Simulation summary

non-crystalline Ga-Zn oxide of metal composition Ga:Zn = 2:1, O atom (bonded to 2 Ga and 1 Zn; 3.01 Å from the defect) at an O vacancy (charge 0; the missing O was bonded to 3 Ga; nearest metals Ga at 1.6 Å, Ga at 1.7 Å, Ga at 2.4 Å, Ga at 2.8 Å and Zn at 3.1 Å) by HSE06 on r²SCAN geometries (remark: such values missed their lab check; a learned potential made the glass; includes a lasting rearrangement of the glass) → oxygen-17 quadrupolar coupling C_Q 5.29 MHz
amorphous InGaZnO4 of low density (5.53 g/cm³), O atom (neighbours Zn at 1.90 Å (which has 4 O), Zn at 1.96 Å (4 O), Zn at 1.98 Å (4 O), Zn at 2.05 Å (5 O); 2.6 Å from the defect) at interstitial H (charge -1; as H on metal; nearest metals Zn at 1.6 Å, Zn at 1.7 Å, Zn at 2.5 Å, Zn at 2.9 Å and Zn at 3.1 Å) by LAK on r²SCAN geometries (remark: such values missed their lab check; a learned potential made the glass; usually not the lowest form at this charge; includes a lasting rearrangement of the glass) → oxygen-17 quadrupolar coupling C_Q 2.29 MHz, EFG asymmetry parameter η 0.47
amorphous 5:1:6 indium-gallium-zinc oxide, O atom (bonded to 1 In and 2 Zn; to 2 In and 2 Zn without the defect; 3.17 Å from the defect) at interstitial H (charge -1; as a hydroxyl; nearest metals Zn at 2.4 Å, Zn at 2.5 Å, In at 2.6 Å, In at 2.6 Å and In at 3.1 Å) by LAK on r²SCAN geometries (remark: such values missed their lab check; a learned potential made the glass; it may ionize in a larger cell; metals trap two of the electrons, and in HSE06 such forms are almost never as stable as charge +1; includes a lasting rearrangement of the glass) → oxygen-17 quadrupolar coupling C_Q 5.13 MHz
amorphous 2:3:1 indium-gallium-zinc oxide, O atom (bonded to 2 In, 1 Ga and 1 Zn; 3.08 Å from the defect) at interstitial H (charge +1; as a hydroxyl; nearest metals Ga at 2.4 Å, Ga at 2.7 Å, In at 2.7 Å, Zn at 2.8 Å and Ga at 2.9 Å) by r2SCAN meta-GGA (remark: such values missed their lab check; a learned potential made the glass) → oxygen-17 quadrupolar coupling C_Q -3.32 MHz, EFG asymmetry parameter η 0.38
amorphous 1:1:4 indium-gallium-zinc oxide, O atom (bonded to 2 In and 2 Zn; 3.29 Å from the defect) at an O vacancy holding one H (charge -1; as H on metal; the missing O was bonded to 1 In and 3 Zn; nearest metals Ga at 1.5 Å, In at 1.8 Å, Zn at 2.5 Å, Zn at 2.6 Å and Zn at 3.3 Å) by r2SCAN meta-GGA (remark: such values missed their lab check; a learned potential made the glass; metals trap two of the electrons, and in HSE06 such forms are almost never as stable as charge +1) → oxygen-17 quadrupolar coupling C_Q -2.17 MHz, EFG asymmetry parameter η 0.59
In2O3 (amorphous), O atom (bonded to 4 In; 3.69 Å from the defect) at interstitial H (charge +1; as a hydroxyl; nearest metals In at 2.6 Å, In at 2.6 Å, In at 2.8 Å, In at 2.8 Å and In at 3.5 Å) by r2SCAN meta-GGA (remark: such values missed their lab check; a learned potential made the glass) → oxygen-17 quadrupolar coupling C_Q 3.32 MHz, EFG asymmetry parameter η 0.80
amorphous 2:1:1 indium-gallium-zinc oxide, O atom (bonded to 2 In and 1 Ga; 3.49 Å from the defect) at interstitial H (charge -1; as H on metal; nearest metals In at 1.7 Å, Zn at 2.3 Å, Ga at 3.0 Å, In at 3.4 Å and In at 3.4 Å) by LAK on r²SCAN geometries (remark: such values missed their lab check; a learned potential made the glass; usually not the lowest form at this charge) → oxygen-17 quadrupolar coupling C_Q 4.58 MHz
amorphous 4:2:3 indium-gallium-zinc oxide, O atom (neighbours Ga at 1.91 Å (which has 4 O), Zn at 2.03 Å (4 O), In at 2.11 Å (4 O), In at 2.22 Å (5 O); 2.43 Å from the defect) at an O vacancy (charge +2; the missing O was bonded to 2 In, 1 Ga and 1 Zn; nearest metals In at 2.0 Å, Zn at 2.3 Å, Ga at 2.3 Å, In at 2.7 Å and In at 3.4 Å) by LAK on r²SCAN geometries (remark: such values missed their lab check; a learned potential made the glass; the structure isn't a minimum in HSE06; the sign means little, as η is near 1) → oxygen-17 quadrupolar coupling C_Q 1.33 MHz, EFG asymmetry parameter η 0.94